compound; space group; case; theory; mean outward displacement of first-shell atoms from the defect site [Å]; greatest distance moved by any host atom [Å]
ZrMoS3Te; P3m1, #156; neutral Mo antisite on the Zr site (site 2 of 2), 36-atom supercell; PBE+D3(BJ); -0.130; 0.147
Al2PAs; P-4m2, #115; neutral As vacancy defect (site 2 of 2), 24-atom supercell; PBEsol; -0.176; 0.894
vanadium niobium carbide (VNbC2); R-3m, #166; neutral Nb vacancy defect, 28-atom supercell; PBE; -0.003; 0.141
In2PAs; R3m, #160; neutral As antisite on the In site (next to 1 As and 3 P), 32-atom supercell; PBE; -0.030; 0.079
o-HfO2; Pca2_1, #29; neutral O vacancy defect (3-fold site), 24-atom supercell; r2SCAN; -0.004; 0.070
Cu5NiSn2 intermetallic; Pmm2, #25; neutral Cu vacancy defect (site 2 of 3), 32-atom supercell; PBE; -0.016; 0.122
gallium vanadium nitride (Ga3V3N8); Pm, #6; neutral vanadium vacancy defect (site 1 of 3), 28-atom supercell; PBEsol; 0.383; 1.157
TiNbAl6 intermetallic; C2/m, #12; neutral Al vacancy defect (next to 8 Al, 3 Nb and 1 Ti), 24-atom supercell; r2SCAN; -0.037; 0.131
B20 CoSi; P2_13, #198; neutral Co vacancy defect, 32-atom supercell; PBE; -0.035; 0.095
hafnium zirconium niobium nitride (Hf3ZrNb4N8); P-6m2, #187; neutral Hf antisite on the Nb site (site 2 of 2), 32-atom supercell; r2SCAN; 0.023; 0.023
4H-Ge; -; neutral Ge vacancy (site 2 of 2), 32-atom supercell; r2SCAN; -0.157; 0.352
indium gallium aluminum antimonide (InGa2Al2Sb5); Cm, #8; neutral In antisite on the Al site (site 1 of 2), 30-atom supercell; PBE; 0.128; 0.133
zinc-blende InAs; F-43m, #216; neutral As vacancy defect, 32-atom supercell; r2SCAN; -0.265; 0.265
Ge15Si; P3m1, #156; neutral Ge vacancy defect (site 6 of 15), 48-atom supercell; PBE; -0.328; 0.351
magnesium indium aluminum oxide (MgInAlO4); R3m, #160; neutral Al vacancy defect, 28-atom supercell; PBEsol; 0.194; 0.392
PtNiSi; I-4m2; neutral Ni-on-Si antisite, 24-atom cell; PBE; 0.036; 0.037
WMoP2Cl2; P3m1, #156; neutral P vacancy defect (next to 3 W), 24-atom supercell; PBE+D3(BJ); -0.016; 0.044
NbWS2Se2; P-6m2, #187; neutral S vacancy defect, 24-atom supercell; PBE+D3(BJ); -0.024; 0.036
cadmium mercury zinc telluride (CdHg2ZnTe4); I-4, #82; neutral Cd antisite on the Zn site, 32-atom supercell; PBEsol; 0.143; 0.146
WMoS2Te2; P-6m2, #187; neutral S vacancy defect, 24-atom supercell; PBE+D3(BJ); -0.019; 0.039
Pb4SSe3; Pmmm, #47; neutral S vacancy defect, 32-atom supercell; PBEsol; -0.033; 0.044
Ti3Co3Ge2Si; P3, #143; neutral Co antisite on the Ge site (next to 3 Co and 6 Ti), 27-atom supercell; PBEsol; -0.083; 0.146
tungsten molybdenum nitride (WMoN2); P3m1, #156; neutral W vacancy defect (site 1 of 2), 32-atom supercell; PBEsol; -0.009; 0.148
hafnium zirconium oxide (HfZr3O8); Pmm2, #25; neutral Zr vacancy defect (site 2 of 2), 24-atom supercell; PBE; 0.157; 0.241